First-principles data

Nb-Ru-Co compound NbRuCo2 [Pmm2] by PET-OMat-S (machine-learned potential) → energy of formation -0.13 eV per atom
La2AuGe3Si3 [Amm2] by PBEsol → energy of formation -0.45 eV per atom